Crystal, Space group, System, Theory, Remark, E_surf [J/m2], experimental value
PdAg2GaF6 (110) surface, "P-1, no. 2", 12.9 Å thick layer, r2SCAN+SOC, doubtful: it includes the strain energy of another functional's geometry, 0.46, -
ZrZn3 (0001) surface, "P63/mmc, no. 194", 8.6 Å thick layer, HISS, doubtful: it includes the strain energy of another functional's geometry, 1.55, -
MgZrPdCu, F-43m, "(110) surface, 11.3 Å film", DFT (r2SCAN), -, 1.48, -
La3N2S (11-20) surface, "P-3m1, no. 164", 7.6 Å thick layer, SevenNet-0 (machine-learned potential), -, 0.55, -
MgRu2Al3, P4/mmm, "(101) surface, 11.7 Å film", SG4, doubtful: it includes the strain energy of another functional's geometry, 2.43, -
InGa2As2Sb (010) surface, "Cm, no. 8", 4.2 Å thick layer, optPBE-vdW, doubtful: it includes the strain energy of another functional's geometry, 0.47, -
ordered In0.5Ga0.5S (010) surface, "P21/m, no. 11", 11.0 Å thick layer, PET-OMat-S (machine-learned potential), -, 0.19, -
ScAu2Zn2Ga (10-10) surface, "P-3m1, no. 164", 11.6 Å thick layer, PET-OMAD-S (machine-learned potential), -, 1.21, -
AlAsO4 (aluminum orthoarsenate), "Cmmm, no. 65", "(100) facet, 9.0 Å thick layer", vdW-DF-cx, doubtful: it includes the strain energy of another functional's geometry, 2.46, -
Ir8Cu (110) surface, "I4/mmm, no. 139", 17.2 Å thick layer, hybrid DFT (HSE06), doubtful: it includes the strain energy of another functional's geometry, 3.20, -
ScCo6Ge6 (10-11) surface, "P6/mmm, no. 191", 11.3 Å thick layer, DFT (r2SCAN), -, 1.70, -
YAuCuSi2 (100) surface, "I-4m2, no. 119", 12.1 Å thick layer, r2SCAN+SOC, doubtful: it includes the strain energy of another functional's geometry, 1.50, -
SrCo2GeN, Cmcm, "(100) surface, 7.8 Å film", hybrid DFT (HSE06), doubtful: it includes the strain energy of another functional's geometry, 1.39, -
Ca3Pt2In3 (10-10) surface, "P-62m, no. 189", 19.1 Å thick layer, HSEsol, doubtful: it includes the strain energy of another functional's geometry, 0.98, -
α-cristobalite silicon(IV) oxide (001) surface, -, 7.0 Å thick layer, BKS (force field), -, 3.12, SiO2 (phase not stated): mean surface energy = 0.287 J/m²
Au6Ag2Zn3, C2/m, "(100) surface, 4.6 Å film", PET-OMat-S (machine-learned potential), -, 0.85, -
NiCuSn2 (11-20) surface, "P-3m1, no. 164", 8.0 Å thick layer, SCAN+rVV10, doubtful: it includes the strain energy of another functional's geometry, 1.38, -
Hf6GaSb2 (10-10) surface, "P-62m, no. 189", 13.0 Å thick layer, DFT (PBEsol), -, 1.81, -
NbPd (100) surface, "C2/m, no. 12", 4.5 Å thick layer, hybrid DFT (HSE06), doubtful: it includes the strain energy of another functional's geometry, 1.83, -
GaAl2BN4 (100) surface, "I-4, no. 82", 4.2 Å thick layer, DFT (r2SCAN), -, 2.12, -
Cd2Zn2S3Se, R3m, "(11-20) surface, 10.0 Å film", DFT (PBEsol), -, 0.40, -
ordered Hg0.4Zn0.6S0.4Te0.6 (010) surface, "Imm2, no. 44", 8.5 Å thick layer, DFT (PBEsol), -, 0.24, -
fluorite-type nickel disilicide (311) surface, -, 19.5 Å thick layer, DFT-LDA, doubtful: it includes the strain energy of another functional's geometry, 1.61, -
IrPTe (010) surface, "Pmn21, no. 31", 19.6 Å thick layer, TPSS, doubtful: it includes the strain energy of another functional's geometry, 1.22, -